DFT results

We ran DFT (r2SCAN) on LaYTl2Te2S2 (P2/m) and found that its ρ is 6.019 g cm⁻³, its ⟨d_NN⟩ is 3.027 Å, its lattice parameter a is 7.546 Å, its lattice parameter b is 4.318 Å, its c-axis length is 8.424 Å and its lattice parameter β (conventional cell) is 106.1 °.